Computed values

With GLLB-SC, we obtain for the lithium zinc antimonide LiZnSb (P63mc, hexagonal) (remark: doubtful) an effective mass of electrons of 0.13 m_0. With revPBE+D3(BJ), we obtain for GaAl3N4 (P3m1) (+3% biaxial strain in the (0001) plane, other dimensions held) an effective mass of electrons of 0.25 m_0. Calculations on a two-dimensional crystal of Hf3S5Se with DFT (r2SCAN) yield an effective mass of electrons of 0.45 m_0. Calculations on rhombohedral CsGeBr3 (R3m) (+0.75% shear strain between [0001] and [11-20]) with DFT (LDA) (remark: doubtful: the result may have an error that comes from the set-up or the analysis) yield an effective mass of electrons of 0.12 m_0. Calculations on Cd2SSe (Cm, monoclinic) (+0.5% biaxial strain parallel to (100)) with DFT-PBE yield an effective mass of electrons of 0.09 m_0. With DFT-PBEsol, we obtain for In2Al3As4Sb (Cm) (on the lattice of Ga2Al3As4Sb) an effective mass of electrons of 0.08 m_0. With DFT (r2SCAN), we obtain for W3MoS8 (P-6m2) an effective mass of electrons of 0.56 m_0. Calculations on the gallium sulfide GaS (P63mc, hexagonal) with DFT (LDA) yield an effective mass of electrons of 0.17 m_0. Calculations on TiC3O8 (Cmmm, orthorhombic) with DFT-PBE (remark: doubtful) yield an effective mass of electrons of 1.20 m_0. Calculations on InAlP2 (P-4m2) (-1% uniaxial strain along [001]) with DFT-PBE yield an effective mass of electrons of 0.17 m_0. Calculations on LiInO2 (P63/mmc) with revPBE yield an effective mass of electrons of 0.33 m_0. With rSCAN, we obtain for rock-salt KBr (Fm-3m) (at 4 GPa) an effective mass of electrons of 0.35 m_0. As measured, KBr (Fm-3m) at ambient pressure has an electron mass of 0.7 m_e (polaron, cyclotron resonance). With DFT-PBEsol, we obtain for CsCuH2O2 (C2, monoclinic) an effective mass of electrons of 0.68 m_0. With PBE+D3(BJ), we obtain for In2GaAlO6 (R3) an effective mass of electrons of 0.21 m_0. With DFT-PBE, we obtain for the zinc hafnium oxide ZnHfO3 (R3c, rhombohedral) an effective mass of electrons of 0.40 m_0. With DFT (r2SCAN), we obtain for CdSnMgO3 (P4mm) an effective mass of electrons of 0.38 m_0.